With r2SCAN, we obtain for KIn3 (space group I-4m2) a magnetic moment of 0.00 μB/atom.
With r²SCAN+U, we obtain for 4H-BaMnO2 a formation energy of -2.45 eV/atom.
Calculations on SrSc2TiS6 (space group Cm) (spin-unpolarized) with r2SCAN yield a crystal density of 3.28 g/cm³ and a cohesive energy of 5.21 eV/atom.
With r²SCAN+U+rVV10, we obtain for AuCrF7 (space group P-1) (remark: the magnetic order is undecided) a maximum on-site magnetic moment of 1.55 μB, a saturation magnetization of 0.20 T and an energy of the lowest non-ferromagnetic order relative to the ferromagnetic state of 0.0 meV per magnetic atom.